First-principles data

## quartz (SiO2) [P3_221], oxygen–silicon divacancy
DFT-r2SCAN results
binding energy Eb for V_O^{0} + V_Si^{0} -> (V_O–V_Si)^{0} (positive means attraction): 5.04 eV
binding energy Eb for V_O^{0} + V_Si^{-1} -> (V_O–V_Si)^{-1} (positive means attraction): 5.71 eV